Simulation summary

ScAl7N8 (#8), interstitial molybdenum, an ordered alloy by r2SCAN meta-GGA => closest molybdenum–nitrogen distance, charge state -1 2.19 Å
Si2CN4 (#41), molybdenum replacing carbon by DD-RSH-CAM => closest molybdenum–nitrogen distance, charge state -1 1.74 Å, off-center displacement of Mo (charge state -1) 1.22 Å, closest molybdenum–nitrogen distance, charge state -3 1.76 Å, off-center displacement of Mo (charge state -3) 1.20 Å, closest molybdenum–nitrogen distance, charge state -4 1.77 Å, off-center displacement of Mo (charge state -4) 1.53 Å